Simulation summary

Compound, System, Functional, Result
initially clean Mo(110) with 4.8 Cl atoms added per nm², "recoil ejection of MoCl from the surface, MoCl kicked as a unit along the outward surface normal, shared ligands included, bound by 10 Mo-Mo, 1 Mo-Cl and 2 Cl-Mo bonds, Mo 1.82 Å below the topmost atom, 0.84 nm² supercell, T = 0 K", r2SCAN meta-GGA, average QTAIM charge of the Cl atoms directly bonded to it before the impulse -0.60 e; average QTAIM charge of the Mo atoms directly bonded to it before the impulse 0.11 e
initially clean Ru(0001) with 7.9 Cl atoms added per nm², "recoil ejection of RuCl from the surface, kick along the outward normal to the group fragment of 1 Ru and 1 Cl as a whole with ligands that it shared with its neighbours, which has 9 Ru-Ru, 2 Ru-Cl and 2 Cl-Ru bonds to the surface and whose Ru lies 2.09 Å below the highest atom, 0.76 nm² cell at 0 K", r2SCAN meta-GGA, average QTAIM charge of the Cl atoms directly bonded to it before the impulse -0.43 e; average QTAIM charge of the Ru atoms directly bonded to it before the impulse 0.15 e